crystal  symmetry  case  theory  remark  result
hexagonal GaN  -  F_N-Sc_Ga pair, M_tot = 1 μ_B at q = +1, M_tot = 0 μ_B at q = 0  r2SCAN meta-GGA  one charge is never the lowest (negative U); it has rearranged away from the named sites; such barriers missed their lab check, and real ones can be far lower  ΔEb for electron capture, q = +1 (classical, from potential energy curves along the configuration coordinate) 0.06 eV; Eb (Marcus), electron capture, q = +1 0.07 eV; ΔEb for hole capture, q = 0 (classical, from potential energy curves along the configuration coordinate) 0.10 eV; activation barrier for capture of a hole at charge 0, Marcus model 0.16 eV
β-Si3N4  #176  Ti_Si-H_i pair, spin-polarized, total moment 1 μB at charge state 0 and 0 μB at charge state -1, not the lowest-energy structure but a metastable one at charge state 0  HISS  a lower electronic state was found; one vibration describes it poorly; such barriers missed their lab check, and real ones can be far lower  ΔEb for electron capture, q = 0 (classical, from potential energy curves along the configuration coordinate) 0.01 eV; Eb (Marcus), electron capture, q = 0 0.03 eV; ΔEb for hole capture, q = -1 (classical, from potential energy curves along the configuration coordinate) 0.10 eV; activation barrier for capture of a hole at charge -1, Marcus model 0.01 eV